DFT results

## a-InGaZnO4 (low density, 5.24 g/cc), Zn atom (bonded to 5 O; 3.77 Å from the defect) at interstitial H (charge +1; as a hydroxyl; nearest metals Zn at 2.5 Å, Zn at 2.6 Å, Zn at 2.6 Å, In at 2.7 Å and In at 3.2 Å)
r²SCAN results
remark: not checked against measurements; a learned potential made the glass; includes a lasting rearrangement of the glass; without the cell's charged background, about 0.2 eV higher per unit of positive charge; with the core hole its sign may differ
Zn 1s XPS binding energy shift (initial-state approximation) referenced to the mean of all Zn sites in the defect-free film: 0.14 eV
initial-state zinc 1s core-electron binding energy minus that of the same atom without the defect: 0.09 eV